[r2SCAN] TiMo2B2 (P4/mbm): mean Bader charge on titanium atoms = 1.32 e, mean Bader charge on molybdenum atoms = 0.38 e, mean Bader charge on boron atoms = -1.04 e
[r²SCAN+rVV10 shifted to the HSE06 gap] Sr4SBr6 (P42/nmc): n_o(589 nm) = 1.85, c-axis refractive index at 589 nm = 1.84
[r2SCAN] rubidium ozonide (RbO3) (P21/c): total magnetic moment per atom = 0.0 μB/atom
[r2SCAN] Ba5Al2Sn5 (C2/m): Ba 5p PDOS per atom integrated over occupied states = 6.0, centre of gravity of the occupied Ba 5p states with respect to the Fermi energy = -13.92 eV, Al 3p PDOS per atom integrated over occupied states = 2.4, centre of gravity of the occupied Al 3p states with respect to the Fermi energy = -2.70 eV, Sn 5s PDOS per atom integrated over occupied states = 1.6, centre of gravity of the occupied Sn 5s states with respect to the Fermi energy = -6.83 eV
[r²SCAN + SOC] Nb2Fe2BiSb (Pm): spin splitting of the valence band = 0.00 meV, spin-orbit-induced spin splitting in the conduction band = 0.00 meV
[r²SCAN + SOC] La2CrC2 (P42/mnm): chromium orbital moment m_orb for S ∥ c = -0.016 μB, orbital contribution to the Cr magnetic moment with spins oriented along the a axis = -0.012 μB
[r²SCAN+rVV10] Ba3Sn2As4 (P21/c): elastic stiffness C11 = 68.5 GPa, elastic stiffness C12 = 20.6 GPa, elastic stiffness C13 = 28.9 GPa, elastic stiffness C22 = 70.8 GPa, elastic stiffness C23 = 30.7 GPa, elastic stiffness C33 = 59.7 GPa
[r2SCAN] La3NiRh2InSn2 (Amm2): Sn 5s contribution to N(E_F) in states per eV per Sn atom = 0.029, Sn 5p contribution to N(E_F) in states per eV per Sn atom = 0.52